Q: What does HSE give for As replacing N neighboring Ca replacing Ga (As_N–Ca_Ga) in gallium(III) nitride (GaN) (charge +2, spin 1/2, about C1 symmetry, nucleus: Ga with 3 N at 1.91 to 1.93 Å and 1 As at 2.36 Å, 2.36 Å from the atom with the most spin)?
A: The quadrupole coupling eQVzz/h of ⁶⁹Ga is 26.1 MHz, the field-gradient asymmetry η is 0.14, the net spin on the atom (in its Voronoi cell) is 0.031 electrons, the net p spin on the atom (in its PAW sphere) is 0.014 electrons and the net d spin on the atom (in its PAW sphere) is 0.006 electrons.

Q: What does HSE give for Ti replacing Ga neighboring the H interstitial (Ti_Ga–Hᵢ) in beta-gallium(III) oxide (charge +1, spin 1/2, on the Ga site with 6 O at a mean 2.00 Å, about C1 symmetry, nucleus: Ga with 6 O at 1.92 to 2.13 Å, 3.19 Å from the atom with the most spin)?
A: The quadrupole coupling eQVzz/h of ⁶⁹Ga is 19.4 MHz, the field-gradient asymmetry η is 0.19, the net spin on the atom (in its Voronoi cell) is 0.003 electrons, the net s spin on the atom (in its PAW sphere) is 0.003 electrons and the net p spin on the atom (in its PAW sphere) is 0.001 electrons.